DFT results

Calculations on SrAu₂Al₂ [P4/nmm] with r²SCAN yield a worst-axis resistivity scaling figure of merit ρ0 × λ of 32.6 ×10⁻¹⁶ Ω m². With r2SCAN+rVV10, we obtain for SrMgN [Cmcm] a worst-axis resistivity scaling figure of merit ρ0 × λ of 329 ×10⁻¹⁶ Ω m². With r²SCAN, we obtain for Ag₂Au₇Ge₂ [Immm] a worst-axis resistivity scaling figure of merit ρ0 × λ of 14.7 ×10⁻¹⁶ Ω m². Calculations on La₆Bi₂SbTe₃ [C2/m] with r2SCAN+rVV10 yield a worst-axis resistivity scaling figure of merit ρ0 × λ of 27.0 ×10⁻¹⁶ Ω m². Calculations on Ti₂Sb [I4/mmm] with r²SCAN yield a worst-axis resistivity scaling figure of merit ρ0 × λ of 43.0 ×10⁻¹⁶ Ω m². With r²SCAN, we obtain for Sr₂MgCu₄Si₃ [P-4m2] a worst-axis resistivity scaling figure of merit ρ0 × λ of 18.1 ×10⁻¹⁶ Ω m². With r2SCAN+rVV10, we obtain for Ca4LaY3Se8 [R-3m] a worst-axis resistivity scaling figure of merit ρ0 × λ of 28.6 ×10⁻¹⁶ Ω m². Calculations on Zr4ZnGa [P4/mcc] with r²SCAN yield a worst-axis resistivity scaling figure of merit ρ0 × λ of 20.9 ×10⁻¹⁶ Ω m².